Task: estimate the r2SCAN result for a Zn atom (bonded to 4 O; 3.92 Å from the defect) at an O vacancy (charge 0; the missing O was bonded to 1 In and 3 Ga; nearest metals Ga at 1.8 Å, Ga at 2.3 Å, Ga at 2.3 Å, In at 2.4 Å and Ga at 3.6 Å) in amorphous form of InGaZnO4 (remark: not checked against measurements; a learned potential made the glass; it may ionize in a larger cell; with the core hole its sign may differ).
Answer: initial-state Zn 1s core-level binding energy shift relative to the Zn average in the defect-free film 0.20 eV and initial-state Zn 1s core-level shift (CLS) from the same atom's binding energy in the pristine structure 0.10 eV